Calculated properties

r²SCAN predicts that CaZrO3 in No. 140 has a calculated energy gap of 4.25 eV.